Calculated properties

Calculations on CdHg2Zn3Se3S3 [Cm] (2 + 2 superlattice) with DFT-r2SCAN yield a mean Se–neighbor distance (4 nearest neighbors) of 2.546 angstrom and a mean S–neighbor distance (4 nearest neighbors) of 2.476 angstrom. With DFT-PBE, we obtain for TaNbAsP [Pm] (2 + 2 superlattice) a formation enthalpy of -0.80 eV/atom. With DFT-PBE, we obtain for PdPtNi2Zn4 [Pmmm] (1 + 1 superlattice) a N(E) within ~0.4 eV of EF of 0.312 states/eV per atom, a GH of 59.11 GPa and an E_Hill of 156.9 GPa. Calculations on an ultrathin sheet of B2S2Te (two layers, turned 180°, S over S) with DFT-PBE yield a N(E) within ~0.2 eV of EF of 0.290 states/eV per atom. Calculations on a sheet of SnSe2 (two layers, parallel, Se over Se) with HSE06@PBE yield a calculated minimum direct band gap of 1.732 eV. Calculations on B2 RbBr with DFT-PBEsol yield a hole effective mass (harmonic mean over directions) of 1.078 mₑ. Calculations on HfTiV2C2N2 [P4/mmm] (1 + 1 superlattice) with GFN1-xTB (tight binding) yield an average volume per atom of 9.4 Å^3/atom. With DFT-PBE, we obtain for GaScAs2 [R3m] a crystallographic density Dx of 4.156 g/cc, a ⟨dNN⟩ of 2.543 angstrom, an a of 4.154 angstrom, a cell length c of 21.21 angstrom and a mean Sc–neighbor distance (4 nearest neighbors) of 2.631 angstrom. With PBEsol+D3(BJ)+SOC, we obtain for an ultrathin sheet of SnSSe (remark: doubtful) an electron affinity (EA) of 5.42 eV. Calculations on Ni2SnBi [P-6m2] (3 + 3 superlattice) with optB88-vdW (remark: doubtful: it includes the strain energy of another functional's geometry) yield a formation enthalpy of -0.13 eV/atom. With PBE+D3(BJ), we obtain for WVS2Te2 [P3m1] a N(E) within ~0.4 eV of EF of 0.359 states/eV per atom, a spin polarization P close to the Fermi level of -27.60 % and a max. atomic spin moment ms of 0.628 μ_B. Calculations on CsSnBrCl2 [P4/mmm] with LAK (remark: doubtful: it includes the strain energy of another functional's geometry) yield a formation enthalpy of -1.61 eV/atom. Calculations on ZrC [P6_3mc] with DFT-PBE yield a formation enthalpy of -0.40 eV/atom. In the lab, ZrC (Fm-3m) shows a formation enthalpy of -48.5 kcal/mol (298 K). Calculations on In4Ga2Sb3As3 [P-4m2] (1 + 1 superlattice) with DFT (LDA) yield an average volume per atom of 28.3 Å^3/atom. Calculations on AlInPAs [R3m] with SevenNet-l3i5 (machine-learned potential) yield an average volume per atom of 25.1 Å^3/atom. With DFT (LDA), we obtain for D0a MoNi3 a calculated energy gap of 0.00 eV. Calculations on Li2SrTaNbO7 [P4/mmm] (2 + 2 superlattice) with DFT-PBEsol yield an average volume per atom of 11.7 Å^3/atom. With DFT-PBE, we obtain for M-type LuTaO4 [C2/c] a hole effective mass (harmonic mean over directions) of 1.918 mₑ. With DFT-PBE, we obtain for an ultrathin sheet of WSe2 (two layers, parallel, Se over W) (remark: doubtful) a VBM depth below vacuum of 5.00 eV. Calculations on CuPt [P4/mmm] (1 + 1 superlattice) with RPBE yield an intraband plasma frequency ωp (isotropic average) of 6.574 eV, a ħω_p,ab of 6.909 eV, an unscreened plasma frequency along c of 5.848 eV, a ⟨ρλ⟩ (orientational average) of 7.094 10⁻¹⁶ Ω m², an in-plane ρλ product of 6.228 10⁻¹⁶ Ω m² and a c-axis resistivity–mean free path product of 9.828 10⁻¹⁶ Ω m². Calculations on an ultrathin sheet of InSe (two layers, turned 180°, Se over Se) with DFT (LDA) yield a calculated minimum direct band gap of 1.092 eV. With DFT-PBEsol, we obtain for In2Al2AsP2Sb [Pm] a hole effective mass (harmonic mean over directions) of 0.139 mₑ. With DFT-PBEsol, we obtain for Ag2Ga2SeSTe2 [P3m1] (1 + 1 superlattice) a formation enthalpy of -0.16 eV/atom. With PET-OMAD-S (machine-learned potential), we obtain for PdIr [P-3m1] (2 + 2 superlattice) an average volume per atom of 14.3 Å^3/atom. With DFT-PBEsol, we obtain for an ultrathin sheet of GeBi2Te4 (two layers, turned 180°, Te over Te) (remark: doubtful) a work function Φ of 4.33 eV. With DFT-PBE, we obtain for Ti2PdPtGeSi [P-4m2] (2 + 2 superlattice) a formation enthalpy of -0.76 eV/atom. With r2SCAN+D3(BJ), we obtain for a sheet of InGaSeTe (two layers, turned 180°, Te over Se) an interlayer binding energy of the bilayer of 0.152 J m⁻². With PBE+D3(BJ), we obtain for an ultrathin sheet of GaS (two layers, turned 180°, S over a hollow) a calculated minimum direct band gap of 2.136 eV. Calculations on Mg2PI [R3m] with SevenNet-l3i5 (machine-learned potential) yield a bulk modulus of 26 GPa. With DFT-PBE, we obtain for an ultrathin sheet of WSSe (remark: doubtful) an electron affinity (EA) of 3.93 eV. Calculations on Ag2PdSn [Pmn2_1] with DFT-PBEsol yield an average volume per atom of 17.1 Å^3/atom. Calculations on ZrTaCP [P4/mmm] with MACE-MPA-0 (machine-learned potential) yield a GH of 97.41 GPa, an E_Hill of 247.0 GPa, a C11 of 274.6 GPa, a C12 of 182.8 GPa, a C13 of 48.68 GPa and a C33 of 492.5 GPa.